Computed values

Q: What does r2SCAN+rVV10 give for a normal Hf-O bond at the orthorhombic Hf$_{0.5}$Zr$_{0.5}$O$_2$(100)/amorphous Al$_2$O$_3$ interface (0.0 Å into the amorphous Al2O3 from interface 1, total charge 0, reaction: among the atoms of Hf-O + H2O, a step that breaks Al-O, Al-O, Al-O and O-H and forms Zr-O, Hf-O, Al-O, Al-O, Al-O and O-H) (remark: one path at one site in one model; a more direct path may be much lower; not checked against measurements)?
A: The E$_{TS}$ relative to neutral site + H$_2$O(g) is 0.64 eV.

Q: What does HSE06 give for V_O near the GeO$_2$/Ge(001) interface (2.1 Å into the amorphous GeO2 from interface 1, total charge 0, reaction: Ge-Ge + H2O → Ge-OH + H-Ge) (remark: one path at one site in one model; r2SCAN's zero-point terms may not suit the hybrids; not checked against measurements)?
A: The E$_{TS}$ relative to neutral site + H$_2$O(g) is 1.91 eV.

Task: estimate the r²SCAN result for a normal Si-O bond at the orthorhombic HfO$_2$(100)/amorphous SiO$_2$ interface (0.6 Å into the amorphous SiO2 from interface 1, total charge 0, reaction: among the atoms of Si-O + H2O, a step that breaks Hf-O, Hf-O and O-H and forms Hf-O and O-H) (remark: one path at one site in one model; a more direct path may be much lower; not checked against measurements).
Answer: E$_{TS}$ relative to neutral site + H$_2$O(g) 0.79 eV